Computed values

Formula	Space group	System	Method	Remark	Result
Ga₅AlP₄As₂	P3m1	uniaxial strain ∥ [112̄0]: -2%	r2SCAN	-	frequency of the lowest Γ-point optical mode (negative values denote imaginary frequencies) 44.34 cm⁻¹
HfSSe	P3m1	+2% biaxial strain parallel to (0001), zero out-of-plane strain	LDA	-	theoretical minimum direct energy gap 1.190 eV
Sr₂CuZnO₄	P4/mmm	under biaxial strain of +1% in the (001) plane	r²SCAN+D4	-	V/N 15.9 A^3/atom
In₂Al₂Sb₃As	P4̄m2	-	SevenNet-l3i5 (machine-learned potential)	-	incompressibility 45 GPa
ZrAuIn	F-43m	-0.75% biaxial strain in the (111) plane	vdW-DF3-opt2	-	theoretical minimum direct energy gap 0.422 eV
Hf₂RuCu	P4/mmm	-	PBEsol	-	ρ 13.14 g/cm³; avg. NN distance r_NN 2.776 Å; a-axis lattice constant 3.190 Å; unit-cell parameter c 6.479 Å; avg. NN distance at the Cu site (8 neighbors) 2.779 Å
ordered GeS₁.₅Te₀.₅	Pm	-	r2SCAN	doubtful: it includes the strain energy of another functional's geometry	heat of formation -0.14 eV atom⁻¹
Sb4S3SeTe2	R3m	-	rVV10	-	frequency of the lowest Γ-point optical mode (negative values denote imaginary frequencies) 14.99 cm⁻¹
HgZn₂SeTe₂	Imm2	-	PBEsol	-	heat of formation -0.35 eV atom⁻¹
Ni2AuCd	P4/mmm	-	OFR2	-	V/N 14.0 A^3/atom
Y2SiSe	I41/amd	-	r2SCAN	-	a-axis lattice constant 5.810 Å; unit-cell parameter c 11.71 Å; ρ 4.787 g/cm³; avg. NN distance r_NN 2.875 Å
Ga₄NPAs₂	P4̄m2	-	PBEsol	without LO-TO splitting	highest optical phonon frequency at Γ 438 cm⁻¹